Q: What does DFT-r2SCAN give for RuSmGe (space group P4/nmm)?
A: The ΔHf is -0.75 eV atom⁻¹.

Task: estimate the DFT-r2SCAN result for Eu(OH)At (space group Pnma).
Answer: ΔHf -1.88 eV atom⁻¹